{"formula": "FeSeS", "sg": "Pmn21", "case": "+2.25% [010]/[001] shear strain", "xc": "SOGGA", "strain energy Es [meV/atom]": 3.377, "τ [GPa]": 3.376}
{"formula": "Ga5AlP4Sb2", "sg": "Pmm2", "case": "biaxial ε∥ = -0.75%, (001) plane", "xc": "DFT-PBEsol", "strain energy Es [meV/atom]": 0.941, "mean in-plane stress σ∥ (positive = tensile) [GPa]": -0.894}
{"formula": "Cd2Zn2S3Se", "sg": "Cmm2", "case": "+1.2% [010] uniaxial strain", "xc": "WC", "strain energy Es [meV/atom]": 0.629, "uniaxial stress σ (positive in tension) [GPa]": 0.774}
{"formula": "α-germanium(II) telluride", "case": "-1% [1-100] uniaxial strain", "xc": "MACE-MPA-0 (machine-learned potential)", "strain energy Es [meV/atom]": 0.403, "uniaxial stress σ (positive in tension) [GPa]": -0.460}
{"formula": "H3SBr", "sg": "R3m", "case": "+3% uniaxial deformation along [1-100], cell otherwise fixed", "xc": "PBEsol+D4", "strain energy Es [meV/atom]": 1.690, "uniaxial stress σ (positive in tension) [GPa]": 1.184}
{"formula": "AlBAs2", "sg": "P-4m2", "case": "+1% biaxial strain in the (001) plane", "xc": "PET-OMAD-S+D3(BJ) (machine-learned potential)", "strain energy Es [meV/atom]": 1.665, "mean in-plane stress σ∥ (positive = tensile) [GPa]": 1.512}
{"formula": "CsCu2BiCl6", "sg": "R-3", "case": "-2% [0001] uniaxial strain", "xc": "DFT (LDA)", "strain energy Es [meV/atom]": 0.419, "uniaxial stress σ (positive in tension) [GPa]": -0.210}
{"formula": "anatase TiO2", "sg": "I41/amd", "case": "+1.5% uniaxial strain along [100]", "xc": "r²SCAN+D3(BJ)", "strain energy Es [meV/atom]": 1.996, "uniaxial stress σ (positive in tension) [GPa]": 3.779}
{"formula": "CoPt8", "sg": "I4/mmm", "case": "biaxial ε∥ = +1.5%, (001) plane", "xc": "SevenNet-0 (machine-learned potential)", "strain energy Es [meV/atom]": 2.134, "mean in-plane stress σ∥ (positive = tensile) [GPa]": 1.419}
{"formula": "SrAlGaB2O7", "sg": "R3", "case": "(0001) plane strained biaxially by +3%, remaining dimensions unchanged", "xc": "MACE-MPA-0 (machine-learned potential)", "strain energy Es [meV/atom]": 17.20, "mean in-plane stress σ∥ (positive = tensile) [GPa]": 5.916}
{"formula": "Si2SnGe", "sg": "Cc", "case": "+1% [001] uniaxial strain", "xc": "DFT (LDA)", "strain energy Es [meV/atom]": 0.932, "uniaxial stress σ (positive in tension) [GPa]": 1.300}
{"formula": "tetragonal rutile tin(IV) oxide", "case": "biaxial ε∥ = +1%, (100) plane", "xc": "DFT-r2SCAN", "strain energy Es [meV/atom]": 2.000, "mean in-plane stress σ∥ (positive = tensile) [GPa]": 2.834}